Computed values

r²SCAN+rVV10 run on bare (0001) surface of α-quartz SiO₂, capped by siloxane (Si–O–Si) bridges, etch step (*O)3SiF + HF(g) + NH3(g) → (*O)2SiF2 + *OH + NH3(g) (HF breaking the Si-O back bond, with NH3 as the proton's relay; once the site has reacted with 1 HF), 1.44 nm² slab model (remark: this method missed its lab check on barriers) finished: activation energy E_a with respect to the adsorbed reactant state = 0.21 eV, E_TS (relative to separated reactants) = -0.85 eV, reverse barrier from an intermediate = 0.14 eV, overall reaction barrier, taken as the greatest climb from any state to a later one on the energy profile including desorption = 0.73 eV
r²SCAN+rVV10 run on Zn on Se's site in free-standing monolayer 2H-WSe2 finished: ground-state charge for electron chemical potential at midgap = 0.00 e
r²SCAN+rVV10 run on amorphous SiOₓ with x = 1.75 (modelled as Si40O70), reaction Si-O + HCl → Si-Cl + H-O of one molecule with one Si-O bond, at one 1.62 Å bond picked as typical, with the attacked Si bonded to 3 O and 1 Si, and the leaving O to 2 Si at an angle of 156° to the bond (remark: the glass is a bond-switching model) finished: ZPE correction to the energy of the unreacted molecule next to the bond (relative to the free gas and bare glass) = 0.08 eV, change in zero-point energy on reaction (from the free molecule and the empty glass) = 0.15 eV
harmonic transition-state theory on RPBE//rev-vdW-DF2 run on the reaction CH3N(CH)CH* → CH3NCH* + CH* on Al/Ru-terminated RuAl(110) finished: log10 of the forward rate coefficient in s⁻¹ at 200 °C = 6.5, log10 of the forward rate coefficient in s⁻¹ at 300 °C = 7.6, log10 of the forward rate coefficient in s⁻¹ at 400 °C = 8.4, log₁₀(k_−1/s⁻¹), reverse step, per site with θ = 1 for each reacting adsorbate, T = 300 °C = -0.3
LAK on r²SCAN geometries run on a-InGaZnO (In:Ga:Zn = 1:4:1), Zn atom (bonded to 4 O; 3.73 Å from the defect) at an O vacancy (charge 0; the missing O was bonded to 3 Ga; nearest metals Ga at 1.2 Å, Ga at 1.7 Å, Ga at 3.0 Å, Zn at 3.1 Å and Ga at 3.5 Å) (remark: such values missed their lab check; a learned potential made the glass) finished: ⁶⁷Zn NQCC (C_Q) = 19.2 MHz
HSE06 on r²SCAN+rVV10 geometries run on antipolar orthorhombic (Pbca) ZrO2 with Al on 6.25% of the cation sites and V on 6.25% of the cation sites, stress-free, one quasi-random Zr28Al2V2O64 cell (remark: not checked against measurements) finished: computed VBM–CBM gap (counting any defect levels) = 3.15 eV
TASK on r²SCAN geometries run on sodium-doped CdTe (F-43m) with a dopant concentration of 9.0×10²⁰ atoms/cm³ (6.25% of the cadmium replaced), neutral dopants in a periodic supercell, lattice constants fixed at the undoped r2SCAN+rVV10 values, without SOC (remark: not checked against measurements) finished: E_V − E_F = 0.175 eV, CBM position above E_F = 2.303 eV
optB88-vdW//rev-vdW-DF2 run on reaction cyclo[C(CH)CHCHCHCH]* → cyclo[CCHCHCHCH]* + CH* on Si-terminated HfSi(210) (axes b < c < a) (remark: the same calculation in rev-vdW-DF2 missed its lab check) finished: barrier height from the adsorbed reactant to the transition state = 1.63 eV
HSE06 ΔSCF on r²SCAN+rVV10 geometries run on fluorinated hexagonal (wurtzite) ZnO(101̄0) with a surface F density of 11.9 nm⁻², surface O atom (bonded to 2 Zn, and to Al of the adsorbate; 1.6 Å below the adsorbate-free surface's top heavy atom) beside reacted AlCl3 (split into AlCl2 (on F and O) and Cl (on Zn)), at a coverage of 0.75/nm² (remark: its lab check passed, but had no case like this; the surface is metastable, as it has a lower form; other products may be lower) finished: binding energy E_b of the oxygen 1s level with respect to the vacuum level of the surface without adsorbates (calibrated to one measured line) = 537.67 eV, E_B(O 1s) − E_B(substrate O 1s) = 0.43 eV
PBEsol on HSE06 geometries run on baddeleyite-type HfO₂, Zr_Hf–Si_Hf, charge -1, spin 1/2, about C1 symmetry, nucleus: O with 1 Si at 1.67 Å and 2 Hf at 2.10 to 2.18 Å, 1.67 Å from the atom with the most spin finished: ¹⁷O Fermi contact term = -46.4 MHz, A_dip(¹⁷O) (A∥ = A_iso + 2A_dip) = -8.67 MHz, electric quadrupole interaction constant eQV_zz/h of O-17 = -2.69 MHz, Voronoi spin population of the atom = 0.054 electrons
RPBE ΔSCF on r²SCAN+rVV10 geometries run on clean Ni(111), surface Ni atom (bonded to H and 9 Ni; level with the adsorbate-free surface's top heavy atom; one of 4 alike) beside the adsorbed product of the step H2 → H* + H* (H2 dissociates at a bond to H), at a coverage of 1.20/nm² (remark: the product may have lower forms; about the mean of a spin-split line) finished: E_B(Ni 2p3/2) − E_B(substrate Ni 2p3/2) = -0.21 eV
r²SCAN+rVV10 run on (101̄0)-oriented β-Si₃N₄ covered by NH₂ and NH species at respective areal densities of 4.5 and 4.5 per nm², etch step (*N)2Si(OH)2 + H2O(g) + H2O(g) → (*N)Si(OH)3 + *NH + H2O(g) (H2O breaking the Si-N back bond, with a second H2O as the proton's relay; once the site has reacted with 1 H2O), 1.32 nm² slab model (remark: not checked against measurements) finished: total adsorption energy of the two co-adsorbed reactants (negative for exothermic adsorption) = -1.44 eV, net energy change from isolated reactants to isolated products = -0.33 eV, rxn energy (sep. reactants → sep. products, best site found) = -0.57 eV, reaction energy from separated reactants to adsorbed products = -0.83 eV
HSE06 on r²SCAN geometries run on a-InGaZnO (In:Ga:Zn = 3:1:1), O atom (bonded to 4 In; 2.86 Å from the defect) at an O vacancy holding one H (charge -1; as H on metal; the missing O was bonded to 2 In, 1 Ga and 1 Zn; nearest metals Zn at 2.0 Å, Ga at 2.1 Å, In at 2.3 Å, In at 2.5 Å and In at 3.2 Å) (remark: such values missed their lab check; a learned potential made the glass; it may ionize in a larger cell; metals trap two of the electrons, and in HSE06 such forms are almost never as stable as charge +1) finished: ¹⁷O QCC (C_Q) = 1.80 MHz
r²SCAN + T-matrix and Boltzmann transport run on α-Al₂O₃ (space group R3̄c, No. 167), S_O, q = +4, S relaxed off-site to a vacancy–interstitial-like geometry, no electron–phonon scattering, isotropic average (remark: this method missed its lab check on dopants that give free carriers; the defect's scattering is probably a little low) finished: lattice thermal conductivity at 300 K for a defect concentration of 1 × 10¹⁷ cm⁻³ = 39.5 W/mK, phonon heat conductivity for 1 × 10¹⁸ defects per cubic centimetre at 300 K = 39.2 W/mK, lattice thermal conductivity (LTC) with 1 × 10^19 defects/cm^3 at T = 300 K = 36.5 W/mK, lattice thermal conductivity at 300 K for a defect concentration of 1 × 10²⁰ cm⁻³ = 24.3 W/mK, lattice part of the thermal conductivity at 300 K with 1 × 10²¹ defects per cm³ = 10.3 W/mK
PBEsol run on Ru replacing Al at the coincidence-site interface joining the (111) face of Al₃Sc to the N-terminated (0001̄) face of wurtzite AlN, 1.16 nm² of interface per solute atom, surface cell ratio 4:13, relative rotation 13.9°, residual AlN strain 3.2% / 3.2% (remark: the same calculation in r2SCAN missed its lab check; an idealized interface, with no sites tried inside the AlN; the conductor would break within itself first; the fracture surfaces are metastable) finished: change in Griffith work of interfacial separation per solute atom (Rice-Wang, negative if embrittling), solute on the Al₃Sc fracture surface = 0.56 eV
HSE06 on r²SCAN+rVV10 geometries run on T-phase (P42/nmc) Hf₀.₅Zr₀.₅O₂ (100) film with 8 layers of metal ions and vacuum on both sides, planes indexed in a 3.6 × 3.6 × 5.2 Å lattice, alternating hafnium and zirconium planes, NH replacing oxygen at 1 site(s) per 37 Å² on each face (remark: not checked against measurements; it may have no barrier to the lower form; sensitive to the arrangement of H; only metastable; the k-mesh can miss a band edge) finished: two-surface average ionization energy (IE) = 6.46 eV, electron affinity E_vac − E_C (avg. of both sides) = 1.40 eV, computed VBM–CBM gap (counting any surface states) = 5.06 eV